Cr10MoW in P-1, triclinic | OFR2 | computed band gap 0.00 eV
Au4Ga3Bi3 in P3m1, -1% biaxial strain in the (0001) plane | HSE | computed band gap 0.00 eV
CuPtSc3 in P2/m, monoclinic | WC | computed band gap 0.00 eV
4H(b)-Se2Ta, biaxially strained by -1.2% in the (10-10) plane | r²SCAN+D3(BJ) | computed band gap 0.00 eV [expt.: unstrained Se2Ta (phase not stated): band gap 0 eV (a metal, no gap)]
As2SSe3Sr in P1, triclinic, ordering with P1 symmetry, 54% of pairs unlike | HSE | computed band gap 1.84 eV
body-centered cubic Ag3O4P, +2.25% biaxial (001) strain at constant perpendicular cell length | GGA-PBEsol (remark: doubtful: the gap is so narrow that the bands may be crossed or inverted) | computed band gap 0.04 eV
Mn3S2Sn2 in R-3m, rhombohedral | HSE | computed band gap 0.00 eV
HfPtS8Sn2 in P3m1, trigonal, biaxially strained by +3.6% in the (0001) plane | LDA | computed band gap 0.35 eV